Compound; Symmetry; System; Method; Remark; Result
BeZn3Se4; R3m, no. 160; -; DFT-HSE06; -; "volumetric mass density 5.000 g/cm3; nearest-neighbor distance averaged over all atoms 2.374 Å; cell length a 3.935 Å; cell parameter along the c axis 38.70 Å; average of the 4 shortest interatomic distances from the Be site 2.327 Å"
ordered PbS0.75Te0.25; Cmmm, no. 65; -; DFT-PBEsol; -; max. Γ phonon freq. (computed cell) 201.6 cm⁻¹
CoPdNi2; P4/mmm; -; DFT-PBEsol; -; calculated band-gap energy 0.00 eV
Rb5AgSOTe; P4mm, no. 99; -; r2SCAN+D3(BJ)-ATM; -; "mean high-frequency relative permittivity 3.085; directionally averaged long-wavelength refractive index 1.756"
Ta3Ru; Cmcm, no. 63; -; PBEsol+DMFT; -; "maximum PM-phase persistent d-shell moment 0.048 Bohr magnetons; largest instantaneous d-shell magnetic moment 1.519 Bohr magnetons; quasiparticle mass enhancement factor m*/mb 1.024"
ordered ZnHf0.5Ti0.5O3; R3, no. 146; -; DFT-PBEsol; -; V/N 10.8 Å³/atom
Ca2MoO5; C2, no. 5; at p = 6 GPa; DFT-HSE06; without LO-TO splitting; highest Γ-point phonon frequency 861 cm⁻¹
ScAsO4; Cmmm; -; AK13; -; directional harmonic mean hole mass ⟨1/mh*⟩⁻¹ 2.274 m₀
MgCa3O4; P-43m, no. 215; in the unit cell of MgCd3O4; GAM; -; softest optical mode frequency at q = 0 (negative if unstable) 181.8 cm⁻¹
ZrSHCl; R3m, no. 160; uniaxial [1-100] strain of +2.4%, laterally clamped; rVV10; -; softest optical mode frequency at q = 0 (negative if unstable) 167.2 cm⁻¹
LaInO; P4/nmm, no. 129; -; rMS-RPBEl; -; V/N 24.1 Å³/atom
niobium oxide arsenate; P4/n, no. 85; -; DFT-r2SCAN; doubtful: two programs disagree under PBEsol; "κl,avg (300 K) 9.535 W m-1 K-1; lattice thermal conductivity perpendicular to the c axis at 300 K 11.18 W m-1 K-1; average κL at 300 K (isotopically pure) 9.544 W m-1 K-1"
SrSb2SnO6; R3, no. 146; under uniaxial strain of +4.5% in the [0001] direction; GW (G0W0 from r2SCAN); -; calculated band-gap energy 4.84 eV
Ti2CuPb; P4/mmm, no. 123; -; HSE12s; -; B0 112 GPa
TiAgAl5; P4/mmm, no. 123; -; DFT-PBEsol; -; "density of electronic states g(E) within roughly 0.2 eV on either side of the Fermi level 0.396 states/eV per atom; modulus of rigidity (Hill average) 50.34 GPa; isotropic Young's modulus in the Voigt–Reuss–Hill (VRH) scheme 129.0 GPa; elastic modulus C11 169.4 GPa; elastic modulus C12 50.44 GPa; elastic modulus C13 82.70 GPa"
α-tin monosulfide; -; biaxial ε∥ = -3%, (001) plane; MACE-MPA-0 (machine-learned potential); -; "energy difference ΔE with respect to the unstrained lattice 4.645 meV/atom; half-trace of the in-plane stress tensor (compression negative) -1.020 GPa"